{"compound": "Al1 Ga1 Hg1 Se3 Te1", "space_group": "No. 1", "method": "N12", "cell volume per atom [Å³ per atom]": 27.5}
{"compound": "HfTiO4", "space_group": "P4/nmm", "system": "on the lattice of HfZrO4", "method": "HLE17", "remark": "doubtful", "hole conductivity effective mass (directional harmonic mean) [m0]": 0.652}